DFT results

C3GeSi10 (space group R3m) / SevenNet-l3i5 (machine-learned potential) / volume 16.0 Å³ per atom
V2Sn3S6Se4 (space group P3m1), +3% uniaxial strain along [11-20] / PBEsol+DMFT / largest lasting moment of a d shell in the paramagnet 1.095 μB / largest instantaneous moment of a d shell 1.985 μB / mass enhancement of the quasiparticles 2.182